Computed values

compound, symmetry, system, theory, formation energy of a 5 nm nanoparticle from MLIP-relaxed slabs (no DFT relaxation) [eV per atom]
cubic Ga4SbAs3, "P-43m, no. 215", face: (1 0 0), "r²SCAN+rVV10, with faces that a learned potential relaxed and DFT didn't", -0.197
A15 Ta3Ge, Pm-3n, -, "PBEsol, with faces that a learned potential relaxed and DFT didn't", 0.108
tetragonal Co4NbP2, "P4_2/mnm, no. 136", -, "r²SCAN, with faces that a learned potential relaxed and DFT didn't", -0.286
hexagonal Bi3Ca5, "P6_3/mcm, no. 193", face: (0 0 1), "r²SCAN+rVV10, with faces that a learned potential relaxed and DFT didn't", -0.868
monoclinic Na2SrGeSb2P6O24, "C2/c, no. 15", -, "PBEsol, with faces that a learned potential relaxed and DFT didn't", -2.051
Ge20Sb3I4, Pm-3n, face: (1 0 0), "r²SCAN+rVV10, with faces that a learned potential relaxed and DFT didn't", 0.097
hexagonal MgPtO4H2, "P6_3/m, no. 176", -, "r²SCAN, with faces that a learned potential relaxed and DFT didn't", -1.307
orthorhombic WSrO4, "Cmc2_1, no. 36", -, "r²SCAN, with faces that a learned potential relaxed and DFT didn't", -2.703